Calculated properties

With B2GP-PLYP-D3(BJ)//ωB97X-D3(BJ), we obtain for the gas-phase dissociative ionization e⁻ + TeHEt → TeH + C2H5⁺ + 2 e⁻ (remark: not checked against measurements) a thermochemical threshold energy at 0 K of 10.17 eV. With r²SCAN-D4//ωB97X-D3(BJ), we obtain for the gas-phase ion-pair formation e⁻ + EtCHO → CH3CHCHO⁺ + H⁻ + e⁻ (parent molecule: propanal) (remark: not checked against measurements) a thermochemical threshold energy at 0 K of 11.70 eV. Calculations on the gas-phase dissociative electron attachment e⁻ + GeMe3(O2CH) → GeMe2(O2CH)⁻ (rearranged) + CH3 with B2GP-PLYP-D3(BJ)//ωB97X-D3(BJ) (remark: not checked against measurements) yield a thermochemical threshold energy at 0 K of 1.40 eV. With r²SCAN-D4//ωB97X-D3(BJ), we obtain for the gas-phase dissociative electron attachment e⁻ + ZnCl(OiPr) → Zn(OiPr)⁻ + Cl (remark: not checked against measurements) a thermochemical threshold energy at 0 K of 2.82 eV. With B2GP-PLYP-D3(BJ)//ωB97X-D3(BJ), we obtain for the gas-phase dissociative ionization e⁻ + InCl3(NHMe2) → InCl3 + HNMe2⁺ + 2 e⁻ (remark: not checked against measurements) a thermochemical threshold energy at 0 K of 9.76 eV. Calculations on the Mo(CO)⁻ + NH3⁺ ion-pair channel of gas-phase Mo(CO)(NH3) under electron impact with B2GP-PLYP-D3(BJ)//ωB97X-D3(BJ) (remark: not checked against measurements; a ground state's spin is unsure) yield a thermochemical threshold energy at 0 K of 10.44 eV. With PBE0-D3(BJ)//ωB97X-D3(BJ), we obtain for dissociative ionization of gaseous WSCl4 into WCl4 + S⁺ + 2 e⁻ by electron impact (remark: not checked against measurements) a thermochemical threshold energy at 0 K of 14.40 eV. Calculations on the gas-phase dissociative electron attachment e⁻ + TeH(NMe2) → Te(NMe2)⁻ + H with CCSD(T)//ωB97X-D3(BJ) (remark: not checked against measurements) yield a thermochemical threshold energy at 0 K of 0.88 eV. Calculations on the gas-phase dissociative ionization e⁻ + EtCpH → C6H7 (SMILES [CH2]C1=CC=CC1) + CH3⁺ + 2 e⁻ (parent molecule: 1-ethylcyclopentadiene) with CCSD(T)//ωB97X-D3(BJ) yield a thermochemical threshold energy at 0 K of 12.78 eV. With PBE0-D3(BJ)//ωB97X-D3(BJ), we obtain for the gas-phase dissociative ionization e⁻ + RhCp(CO)(NMe3) → Rh(CO)(NMe3)⁺ + Cp + 2 e⁻ (remark: not checked against measurements; a ground state's spin is unsure) a thermochemical threshold energy at 0 K of 9.45 eV. Calculations on the gas-phase ion-pair formation e⁻ + B(O)H → BH⁺ + O⁻ + e⁻ with CCSD(T)//ωB97X-D3(BJ) (remark: not checked against measurements) yield a thermochemical threshold energy at 0 K of 17.83 eV. With B2GP-PLYP-D3(BJ)//ωB97X-D3(BJ), we obtain for the gas-phase ion-pair formation e⁻ + InCl2I → InClI⁺ + Cl⁻ + e⁻ (remark: not checked against measurements) a thermochemical threshold energy at 0 K of 7.74 eV. Calculations on the gas-phase dissociative electron attachment e⁻ + ZnMe(CF3) → ZnMe + CF3⁻ with CCSD(T)//ωB97X-D3(BJ) (remark: not checked against measurements) yield a thermochemical threshold energy at 0 K of 1.59 eV. With PBE0-D3(BJ)//ωB97X-D3(BJ), we obtain for the gas-phase dissociative ionization e⁻ + BMe(OMe) → BMe + OCH3⁺ (rearranged) + 2 e⁻ (remark: not checked against measurements) a thermochemical threshold energy at 0 K of 12.17 eV. Calculations on the gas-phase dissociative ionization e⁻ + MoCpH2 → MoH2⁺ (rearranged) + Cp + 2 e⁻ with PBE0-D3(BJ)//ωB97X-D3(BJ) (remark: not checked against measurements) yield a thermochemical threshold energy at 0 K of 10.47 eV. With ωB97M-V//ωB97X-D3(BJ), we obtain for the gas-phase ion-pair formation e⁻ + RhH(CO)2 → RhH(CO)⁻ + CO⁺ + e⁻ (remark: not checked against measurements) a thermochemical threshold energy at 0 K of 14.47 eV. Calculations on dissociative electron capture by gaseous CoOI to give CoI⁻ and atomic oxygen with r²SCAN-D4//ωB97X-D3(BJ) (remark: not checked against measurements; a ground state's spin is unsure) yield a thermochemical threshold energy at 0 K of 3.04 eV. With B2GP-PLYP-D3(BJ)//ωB97X-D3(BJ), we obtain for the reaction AgCl(PH3)(g) + e⁻ → Ag(PH3)⁺(g) + Cl(g) + 2e⁻ (remark: not checked against measurements) a thermochemical threshold energy at 0 K of 10.09 eV. Calculations on the gas-phase dissociative electron attachment e⁻ + SiHEt → SiEt⁻ + H with B2GP-PLYP-D3(BJ)//ωB97X-D3(BJ) (remark: not checked against measurements) yield a thermochemical threshold energy at 0 K of 2.27 eV. Calculations on the gas-phase ion-pair formation e⁻ + BCl(NEtMe) → BCl⁻ + NEtMe⁺ (rearranged) + e⁻ with B2GP-PLYP-D3(BJ)//ωB97X-D3(BJ) (remark: not checked against measurements) yield a thermochemical threshold energy at 0 K of 8.99 eV. Calculations on the reaction RhF3(g) + e⁻ → RhF2⁺(g) + F(g) + 2e⁻ with B2GP-PLYP-D3(BJ)//ωB97X-D3(BJ) (remark: not checked against measurements) yield a thermochemical threshold energy at 0 K of 13.23 eV. Calculations on the gas-phase dissociative electron attachment e⁻ + AlMe2(AsH3) → AlMe(AsH3) + CH3⁻ with ωB97M-V//ωB97X-D3(BJ) (remark: not checked against measurements) yield a thermochemical threshold energy at 0 K of 1.87 eV. Calculations on the gas-phase dissociative ionization e⁻ + FeCpH(CO)2 → FeH(CO)2⁺ + Cp + 2 e⁻ with PBE0-D3(BJ)//ωB97X-D3(BJ) (remark: not checked against measurements; a ground state's spin is unsure; a structure keeps a stray imaginary mode) yield a thermochemical threshold energy at 0 K of 11.37 eV. Calculations on the gas-phase dissociative electron attachment e⁻ + SiCl2(NEtMe) → SiCl2 + NEtMe⁻ with PBE0-D3(BJ)//ωB97X-D3(BJ) (remark: not checked against measurements) yield a thermochemical threshold energy at 0 K of 1.81 eV. With r²SCAN-D4//ωB97X-D3(BJ), we obtain for the gas-phase ion-pair formation e⁻ + SiMe(vinyl) → SiMe⁺ + C2H3⁻ + e⁻ (remark: not checked against measurements) a thermochemical threshold energy at 0 K of 10.10 eV. Calculations on the NiO + I⁻ channel of DEA to gaseous NiOI with B2GP-PLYP-D3(BJ)//ωB97X-D3(BJ) (remark: not checked against measurements; spin-contaminated) yield a thermochemical threshold energy at 0 K of -0.34 eV. With PBE0-D3(BJ)//ωB97X-D3(BJ), we obtain for the gas-phase dissociative electron attachment e⁻ + HfCl3(OMe) → HfCl3⁻ + OCH3 (remark: not checked against measurements) a thermochemical threshold energy at 0 K of 3.98 eV. Calculations on the gas-phase dissociative ionization e⁻ + ZrCl(OH) → ZrCl⁺ + OH + 2 e⁻ with ωB97M-V//ωB97X-D3(BJ) (remark: not checked against measurements; a ground state's spin is unsure) yield a thermochemical threshold energy at 0 K of 12.19 eV. With B2GP-PLYP-D3(BJ)//ωB97X-D3(BJ), we obtain for the gas-phase dissociative electron attachment e⁻ + CF3CH2I → CF3 + CH2I⁻ (parent molecule: 1,1,1-trifluoro-2-iodoethane) (remark: not checked against measurements) a thermochemical threshold energy at 0 K of 3.00 eV. With PBE0-D3(BJ)//ωB97X-D3(BJ), we obtain for the SiHFI + Br⁻ channel of DEA to gaseous SiHFBrI (remark: not checked against measurements) a thermochemical threshold energy at 0 K of 0.66 eV. Calculations on the gas-phase ion-pair formation e⁻ + Mo(CO)4(NMe3) → Mo(CO)3(NMe3)⁻ + CO⁺ + e⁻ with B2GP-PLYP-D3(BJ)//ωB97X-D3(BJ) (remark: not checked against measurements) yield a thermochemical threshold energy at 0 K of 14.89 eV. Calculations on electron-impact ion-pair formation from gas-phase TeOF2 giving TeF2⁺ and O⁻ with CCSD(T)//ωB97X-D3(BJ) (remark: not checked against measurements) yield a thermochemical threshold energy at 0 K of 12.28 eV.